Computed values

## Ge2ZrSnO6 (space group R3m, no. 160)
PBE0@PBE results
calculated energy band gap: 4.38 eV

## B3 magnesium selenide
HSE03 results
calculated energy band gap: 3.31 eV
observed: band gap 4.0 eV (zincblende)

## Si3GeSn2 (space group Imm2), -0.8% uniaxial strain along [001]
r2SCAN results
calculated energy band gap: 0.00 eV

## In3GaSe2S2 (space group P3m1, no. 156), pressure: 3 GPa
HSE06@PBE results
calculated energy band gap: 1.37 eV